First-principles data

DFT-r2SCAN predicts that CaCuRhO4 (space group Imma) has a shortest Cu–O bond length of 1.94 Å, a shortest Rh–O bond length of 1.99 Å and a shortest Ca–O bond length of 2.18 Å.